DFT results

formula; space group; case; method; harmonic average of the effective mass of holes over crystal directions [m₀]; strain energy per atom [meV/atom]; average of the two in-plane principal stresses (tension taken as positive) [GPa]
In3P2As; I-4m2, #119; biaxially strained by +1.6% in the (100) plane, cell otherwise fixed; r2SCAN; 0.092; 6.348; 2.302